rev-vdW-DF2 predicts that MoWS6 (P4cc) has a formation energy per atom of -0.46 eV/atom. HSE06 predicts that CsCaAs (P4/nmm) has a formation energy per atom of -0.96 eV/atom. r2SCAN+rVV10 predicts that GeO2 (Pnma) has a formation energy per atom of -1.83 eV/atom. In the lab, GeO2 (phase not stated) shows a formation enthalpy of -128.6 kcal/mol (298 K). r2SCAN predicts that MoZnAl2 (I-4m2) has a formation energy per atom of -0.30 eV/atom. PBEsol gives KSr2O6I (R-3) a formation energy per atom of -1.86 eV/atom. SevenNet-0 (machine-learned potential) gives SrFeGe (P4/nmm) (remark: not the ground state) a formation energy per atom of -0.29 eV/atom. BEEF-vdW gives ordered Co4Sn0.5Ge0.5 (C2/m) a formation energy per atom of 0.20 eV/atom. optB88-vdW predicts that Ge8Si7C (R3m) (remark: doubtful: it includes the strain energy of another functional's geometry) has a formation energy per atom of 0.21 eV/atom. HSE06 gives Rb2PdSeS (C2/m) a formation energy per atom of -1.02 eV/atom. LDA predicts that InB4NP4 (R3m) has a formation energy per atom of -0.40 eV/atom. r2SCAN gives Y2Rh6BC (Fm-3m) a formation energy per atom of -0.72 eV/atom. r2SCAN gives CsHgInF6 (P312) a formation energy per atom of -2.47 eV/atom. r2SCAN predicts that KAg2InCl6 (R-3) has a formation energy per atom of -1.28 eV/atom. PBEsol gives AgSb3S6 (C2/m) a formation energy per atom of -0.19 eV/atom. PBEsol predicts that Ta3Pd2 (I4/mmm) has a formation energy per atom of -0.31 eV/atom. HSE06 predicts that CsAlH4 (F-43m) has a formation energy per atom of -0.24 eV/atom. As measured, CsAlH4 (phase not stated) has a formation enthalpy of -165 kJ/mol (298 K). PBEsol gives MgHfCu2 (P4/mmm) a formation energy per atom of -0.09 eV/atom. r2SCAN+rVV10 gives Ca2HfVN4 (P2/m) (remark: doubtful: a missing or small moment may come from starting with too little spin, or none) a formation energy per atom of -1.51 eV/atom. HSE06 gives Al4BAs5 (R3m) a formation energy per atom of -0.38 eV/atom. HSE06 gives CaZn2In (P4/mmm) a formation energy per atom of -0.15 eV/atom. r2SCAN gives ordered Mg0.75Zn0.25Te (Cm) a formation energy per atom of -0.92 eV/atom. HSE06 gives Rb3AuC4N4 (R3c) (remark: doubtful: the cell isn't fully relaxed) a formation energy per atom of -0.17 eV/atom. PBEsol predicts that MgPb2SSe2 (P3m1) has a formation energy per atom of -0.76 eV/atom. rev-vdW-DF2 predicts that CaGa2Se2Te2 (Cccm) has a formation energy per atom of -0.86 eV/atom.